[DFT (r2SCAN)] am-InGaZnO4, In atom (bonded to 5 O; 3.83 Å from the defect) at interstitial H (charge -1; as a hydroxyl; nearest metals Zn at 2.4 Å, Ga at 2.4 Å, Zn at 2.7 Å, In at 3.1 Å and In at 3.3 Å) (remark: such values missed their lab check, which had only other elements; a learned potential made the glass; metals trap two of the electrons, and in HSE06 such forms are almost never as stable as charge +1; includes a lasting rearrangement of the glass; the sign means little, as η is near 1): indium-115 quadrupolar coupling C_Q = 119 MHz, EFG asymmetry parameter η = 0.97